Simulation summary

(110) Zr3Co2Cu surface (space group P4/mmm), film 9.0 angstroms in thickness by MACE-MPA-0 (machine-learned potential) → γ_surf 1.41 J/m^2
VCoSi (space group P63mc), Zr substituting for V, 1 in 12 by PBEsol → D(E) averaged from about 0.4 eV below to about 0.4 eV above E_F 0.634 states/eV per atom
(10-10) Ca3IrAl3Si2 surface (space group P-62m), film 5.9 angstroms in thickness by r2SCAN+rVV10 → electron work function 3.32 eV
InCoSb (space group F-43m), neutral indium monovacancy, relative to the pure elements, supercell of 24 atoms by HSE06 (remark: doubtful: it includes the strain energy of another functional's geometry) → formation enthalpy 1.69 eV